First-principles data

Calculations on CH2CH2OH/Ru(0001) precovered with hfac at a density of 1.3 nm⁻² (1.59 nm² cell, hfac: hexafluoroacetylacetonate) with rev-vdW-DF2 yield a net QTAIM charge on the adsorbate of -0.11 e, a ΔWF on adsorption of -0.29 eV and an ω_max of the adsorbate (harmonic) of 3251 cm-1.